Calculated properties

According to HSE06 on r²SCAN geometries, a Zn atom (bonded to 4 O; 3.95 Å from the defect) at an O vacancy holding one H (charge +1; as H on metal; the missing O was bonded to 2 Ga and 1 Zn; nearest metals Zn at 2.2 Å, Ga at 2.2 Å, Ga at 2.4 Å, Zn at 2.8 Å and Ga at 3.2 Å) in amorphous form of InGaZnO<sub>4</sub> (remark: such values missed their lab check; a learned potential made the glass) has a ⁶⁷Zn quadrupolar coupling constant C_Q of -24.5 MHz.